First-principles data

When AgBe4SbO7 (space group P63mc) is calculated with DFT-r2SCAN, the in-plane (ab) hole effective mass is 2.5 m₀ and the c-axis hole mass m$_{h}$,c is 6.0 m₀.
When tetragonal Bi$_{5}$ZnSr$_{2}$ (space group No. 107) is calculated with r2SCAN+rVV10 (remark: metallic, and in good metals electrons carry most of the heat), the B/G is 2.18, the longitudinal speed of sound is 2.22 km s⁻¹, the speed of sound (transverse waves) is 1.19 km s⁻¹, the mean sound velocity v$_{m}$ is 1.33 km s⁻¹, the Debye temperature θ$_{D}$ is 126 K and the minimum phonon thermal conductivity is 0.26 W m-1 K-1.